According to r2SCAN ΔSCF on r2SCAN+rVV10 geometries, a surface Hf atom (bonded to 5 O and N, and to O of the adsorbate; 1.3 Å below the adsorbate-free surface's top heavy atom) beside intact adsorbed RuO4 on HfO2(001) (monoclinic, aminated, 3.8 bridging NH2 + 3.8 bridging OH per nm²) (coverage 0.95 per nm²) (remark: its lab check passed, but had no case like this; the surface is metastable, as it has a lower form; its calibration, in a metal, may not carry over; less sure for a transition metal in a compound) has a core-level Hf 4f7/2 binding energy (from the vacuum level of the adsorbate-free surface, calibrated to one measured line) of 20.62 eV.